- tetragonal CaNiGe (P4/nmm, no. 129), r²SCAN geometry: PBEsol + Boltzmann transport with a constant mean free path (remark: the same calculation in r2SCAN missed its lab check; so anisotropic that a polycrystal's value can lie far from the mean) effective carrier density derived from the magnitude of the averaged Hall coefficient at 295 K 4.43 ×10²² cm⁻³, Hall mobility at 295 K normalized to a 1 nm mean free path 1.17 cm²/Vs
- hexagonal BaGe$_{3}$ (P6$_{3}$/mmc, no. 194), r²SCAN geometry: LAK + Boltzmann transport with a constant mean free path (remark: the same calculation in r2SCAN missed its lab check; so anisotropic that a polycrystal's value can lie far from the mean) effective carrier density derived from the magnitude of the averaged Hall coefficient at 295 K 0.599 ×10²² cm⁻³, Hall mobility at 295 K normalized to a 1 nm mean free path 5.84 cm²/Vs
- orthorhombic TaNiP$_{2}$ (Pnma, no. 62), geometry optimized at the r²SCAN level, axis convention b < a < c: PBEsol + Boltzmann transport with a constant mean free path (remark: the same calculation in r2SCAN missed its lab check) effective carrier density derived from the magnitude of the averaged Hall coefficient at 295 K 1.16 ×10²² cm⁻³, Hall mobility at 295 K normalized to a 1 nm mean free path 2.17 cm²/Vs
- orthorhombic YRuB$_{2}$ (Pnma, no. 62), geometry optimized at the r²SCAN level, axis convention b < a < c: LAK + Boltzmann transport with a constant mean free path (remark: the same calculation in r2SCAN missed its lab check) effective carrier density derived from the magnitude of the averaged Hall coefficient at 295 K 1.38 ×10²² cm⁻³, Hall mobility at 295 K normalized to a 1 nm mean free path 2.07 cm²/Vs